Computed values

## amorphous In-Ga oxide (In:Ga = 2:1), O atom (bonded to 1 In and 2 Ga; 3.11 Å from the defect) at an O vacancy (charge 0; the missing O was bonded to 2 In and 1 Ga; nearest metals Ga at 1.6 Å, In at 1.9 Å, In at 2.6 Å, Ga at 3.1 Å and In at 3.6 Å)
LAK on r2SCAN geometries results
remark: such values missed their lab check; a learned potential made the glass
¹⁷O quadrupole coupling constant (C_Q): 4.34 MHz